When a (101) slab of AgCu4 (space group P4/mmm, tetragonal) (10.6 Å thick film) is calculated with DFT (PBEsol), the N(E) within ~0.2 eV of EF is 0.325 states/eV per atom.
When a thin (001)-oriented layer of LaCoGe2 (thickness t ≈ 8 Å) is calculated with r2SCAN meta-GGA, the N(E) within ~0.2 eV of EF is 0.783 states/eV per atom.
When a (10-10) slab of AuInBi (space group P63mc, hexagonal) (7.8 Å thick film) is calculated with HSE06 hybrid DFT, the N(E) within ~0.2 eV of EF is 0.376 states/eV per atom.
When a (100) slab of Hf5N4 (space group I4/m, tetragonal) (3.5 Å thick film) is calculated with BEEF-vdW, the N(E) within ~0.2 eV of EF is 0.688 states/eV per atom.
We ran BEEF-vdW on a (10-10) slab of Ca2MgAg3 (space group P-3m1, trigonal) (8.7 Å thick film) (remark: doubtful) and found that its N(E) within ~0.2 eV of EF is 0.585 states/eV per atom.
When a (001) slab of YbPdZn (space group Pnma, orthorhombic) (7.8 Å thick film) is calculated with r2SCAN meta-GGA (remark: doubtful: the average over energy may be far from the value at the Fermi level itself, and can even change the other way), the N(E) within ~0.2 eV of EF is 2.418 states/eV per atom.
When Ti5Ru4Cu (space group P4/m, tetragonal) is calculated with HSE06 hybrid DFT, the N(E) within ~0.2 eV of EF is 0.455 states/eV per atom.
We ran r2SCAN meta-GGA on a (100) slab of La4SnSe3 (space group I4/mmm, tetragonal) (12.3 Å thick film) and found that its N(E) within ~0.2 eV of EF is 0.380 states/eV per atom.
We ran HSE06 hybrid DFT on a thin (100)-oriented layer of Sc3SiSe (about 15 Å thick, orientation given in the ordered crystal's axes, with iron in place of the outermost scandium) and found that its N(E) within ~0.2 eV of EF is 0.367 states/eV per atom, its spin polarisation in the vicinity of the Fermi level is 13.72 % and its highest spin moment of any atom is 2.607 Bohr magnetons.
When a (100) slab of Cu8Al3 (space group C2/m, monoclinic) (11.9 Å thick film) is calculated with DFT (PBEsol), the N(E) within ~0.2 eV of EF is 0.375 states/eV per atom.
When a (001) slab of Ba2Au (space group Fd-3m, cubic) (9.9 Å thick film) is calculated with r2SCAN meta-GGA, the N(E) within ~0.2 eV of EF is 0.916 states/eV per atom.
We ran HLE17 on the (0001) surface of Co2Si3 (space group P-3m1) (4.6 Å film) (remark: doubtful: a missing or small moment may come from starting with too little spin, or none) and found that its N(E) within ~0.2 eV of EF is 0.662 states/eV per atom.
We ran r2SCAN meta-GGA on a (001) film of Y4Ga2N (about 15 Å thick (on the ordered crystal's own axes), with Sc for the outermost Y) and found that its N(E) within ~0.2 eV of EF is 0.553 states/eV per atom.
When the (100) surface of Au4InSnSb2 (space group I4/mmm) (5.6 Å film) is calculated with HSE06 hybrid DFT (remark: doubtful), the N(E) within ~0.2 eV of EF is 0.469 states/eV per atom.
When a (11-20) slab of SrMgPd4Sn2 (space group R-3m, rhombohedral) (11.3 Å thick film) is calculated with r2SCAN meta-GGA (remark: doubtful), the N(E) within ~0.2 eV of EF is 0.447 states/eV per atom.
When PdPtGe (space group P3m1, trigonal) is calculated with HSE06 hybrid DFT, the N(E) within ~0.2 eV of EF is 0.216 states/eV per atom.
We ran HSE12s on a (11-20) film of YHfP2 (about 8 Å thick (on the ordered crystal's own axes), with Lu for the outermost Y) and found that its N(E) within ~0.2 eV of EF is 0.346 states/eV per atom.
We ran GAM on CaIrIn2 (space group Cmcm, orthorhombic) and found that its N(E) within ~0.2 eV of EF is 0.464 states/eV per atom.
We ran DFT (PBEsol) on a (110) film of CaScZnGa (about 7 Å thick, with Ba for the outermost Ca) and found that its N(E) within ~0.2 eV of EF is 0.728 states/eV per atom.
When a (100) slab of TaW5 (space group C2/m, monoclinic) (4.8 Å thick film) is calculated with HSE12s, the N(E) within ~0.2 eV of EF is 1.075 states/eV per atom.
When the (100) surface of Ir2PdSi2 (space group P4/mbm) (10.5 Å film) is calculated with r2SCAN meta-GGA, the N(E) within ~0.2 eV of EF is 0.433 states/eV per atom.
We ran r2SCAN meta-GGA on a (111) slab of L12 Pd3Ag (4.5 Å thick film) (remark: doubtful) and found that its N(E) within ~0.2 eV of EF is 1.343 states/eV per atom.
When a thin (100)-oriented layer of Mn3Ga2Al2 (about 8 Å thick, orientation given in the ordered crystal's axes, with thallium in place of the outermost aluminum) is calculated with DFT (PBEsol), the N(E) within ~0.2 eV of EF is 0.681 states/eV per atom, the spin polarisation in the vicinity of the Fermi level is -22.20 % and the highest spin moment of any atom is 3.206 Bohr magnetons.
We ran r2SCAN meta-GGA on a (100) slab of ZrNiGe (space group Pnma, orthorhombic) (13.0 Å thick film) and found that its N(E) within ~0.2 eV of EF is 0.463 states/eV per atom.